Calculated properties

Calculations on MgIr5 (R32) with r2SCAN yield a smallest iridium–iridium separation d<sub>min</sub> of 2.66 Å and a minimum Mg–Ir interatomic distance of 2.71 Å.

Calculations on TiCrNa<sub>2</sub>Se<sub>4</sub> (P2/m) with r2SCAN yield a minimum Cr–Se interatomic distance of 2.59 Å, a minimum Ti–Se interatomic distance of 2.62 Å and a minimum Na–Se interatomic distance of 2.93 Å.